DFT results

| Formula | Space group | Theory | Mean density of states in a window of roughly ±0.2 eV centred on EF [states/eV per atom] |
|---|---|---|---|
| intermetallic AuPdNiGa | #47 | PBEsol+SOC | 0.380 |